VFeCoO5 (space group Pnma) was studied in r2SCAN+U, where its net magnetic moment equals 0.00 μB/atom.
Within HSE06, OsP4 (space group C2/c) is found to have a theoretical least direct gap of 1.44 eV. In the lab, OsP4 (h, triclinic, P-1) shows a band gap of 0.6 eV (powder, 450 to 500 K, thermal gap, twice the resistivity activation energy, resistivity vs temperature).
Within r2SCAN+U, PdCoCs2F6 (space group R-3m) is found to have a theoretical least direct gap of 1.83 eV.
Cs5KAu4 (space group I4/m) was studied in PBE, where its net magnetic moment equals 0.00 μB/atom.
PdSeS (space group Pc) was studied in r2SCAN+rVV10, where its volume equals 20.6 Å³/atom.
Within r2SCAN, Al4Ga2O9 (space group P-3c1) is found to have a net magnetic moment of 0.00 μB/atom.
Within r2SCAN+rVV10, CoNaK2Cl6 (space group I4/m) is found to have a net magnetic moment of 0.00 μB/atom.
Within r2SCAN, GaIrEu2 (space group Amm2) is found to have a largest atomic moment of 6.83 μB, a magnetisation of 1.63 T, a size of the spin polarisation at Fermi level of 50 % and a lead of parallel spins over the best other order of 19 meV per magnetic atom.
Within r2SCAN, Ru2NpSi2 (space group I4/mmm) is found to have a density of 9.81 g/cm³, an energy above competing phases of -156 meV/atom, a cohesive energy of 6.12 eV/atom and a states at Fermi level of 0.51 per eV per atom.
FeOF (space group P21/c) (transition: Néel) was studied in r2SCAN+U fit to orders, where its mean-field Néel temperature by the fit to orders equals 990 K, its Curie-Weiss temperature by the fit to orders equals -1118 K, its magnon bandwidth by the fit to orders equals 105 meV and its magnon speed by the fit to orders equals 31.9 km/s.
CoNbC2 (space group P4/nmm) was studied in r2SCAN, where its formation energy equals 0.06 eV/atom.
Within r2SCAN, Pt3Ti2Sc3 (space group P63/mcm) is found to have a largest atomic moment of 0.54 μB, a magnetisation of 0.18 T, a size of the spin polarisation at Fermi level of 6 % and a lead of parallel spins over the best other order of 10 meV per magnetic atom.
Ta2CaO6 (space group P-31m) was studied in r2SCAN, where its density equals 6.91 g/cm³, its energy above competing phases equals 46 meV/atom and its cohesive energy equals 7.14 eV/atom.
Ba3InCl3F6 (space group P63/m) was studied in r2SCAN, where its density equals 4.69 g/cm³, its energy above competing phases equals -14 meV/atom and its cohesive energy equals 4.77 eV/atom.
Fe2Na7O6 (space group P21/m) was studied in r2SCAN, where its theoretical least direct gap equals 1.67 eV.
RuThI (space group P-3m1) was studied in r2SCAN, where its density equals 7.98 g/cm³, its energy above competing phases equals 35 meV/atom, its cohesive energy equals 5.37 eV/atom and its states at Fermi level equals 0.49 per eV per atom.
Within r2SCAN+rVV10, Bi2TlBS5 (space group P21/m) is found to have a theoretical band gap of 1.62 eV.
Within r2SCAN, Ag2SrAs2 (space group I4/mmm) is found to have a volume of 22.2 Å³/atom.
Within PBEsol, Ni9Co3Na2Ge4As3 (space group P-6) is found to have a volume of 13.0 Å³/atom.
Cs3BiCl6 (space group I4/m) was studied in HSE06, where its theoretical least direct gap equals 5.04 eV.
RbUTeSe (space group R-3m) was studied in PBE, where its formation energy equals -1.02 eV/atom.
Sr2ScIrO6 (space group P21/c) was studied in r2SCAN, where its formation energy equals -2.65 eV/atom.
CoRa3O5 (space group R3c) was studied in r2SCAN+U, where its mass that the first step gives off as O2 equals 2.0 %.
Within G0W0 with the Bethe-Salpeter equation (from r2SCAN), KAlSi2S6 (space group P1) (remark: estimated for the indirect exciton, with the direct one at 4.62 eV) is found to have a theoretical optical gap by G0W0 and the Bethe-Salpeter equation of 4.53 eV.